Calculated properties

We ran LAK on Ta4N5 (I4/m, No. 87) (r2SCAN structure) and found that its ρ₀λ product along a (constant mean free path approximation) is 39.4 ×10⁻¹⁶ Ω m², its ρ₀λ product along c (constant mean free path approximation) is 7.20 ×10⁻¹⁶ Ω m² and its resistivity-mean free path product ρλ in the constant-λ approximation (from the orientationally averaged conductivity) is 15.8 ×10⁻¹⁶ Ω m².
When LaPtIn (P-62m, No. 189) (r2SCAN structure) is calculated with HSE06, the ρ₀λ product along a (constant mean free path approximation) is 25.3 ×10⁻¹⁶ Ω m², the ρ₀λ product along c (constant mean free path approximation) is 11.9 ×10⁻¹⁶ Ω m² and the resistivity-mean free path product ρλ in the constant-λ approximation (from the orientationally averaged conductivity) is 18.4 ×10⁻¹⁶ Ω m².
When CsCl-type MgPd (Pm-3m, No. 221) (r2SCAN structure) is calculated with LAK (remark: the lattice has imaginary phonons at 295 K in one or more functionals), the ρ₀ × λ, isotropic constant electron mean free path is 8.21 ×10⁻¹⁶ Ω m².
When CaPdIn2 (Cmcm, No. 63) (r2SCAN structure, axes a < c < b) is calculated with LAK, the ρ₀λ product along a (constant mean free path approximation) is 15.8 ×10⁻¹⁶ Ω m², the ρ₀λ product along b (constant mean free path approximation) is 20.6 ×10⁻¹⁶ Ω m², the ρ₀λ product along c (constant mean free path approximation) is 12.6 ×10⁻¹⁶ Ω m² and the resistivity-mean free path product ρλ in the constant-λ approximation (from the orientationally averaged conductivity) is 15.7 ×10⁻¹⁶ Ω m².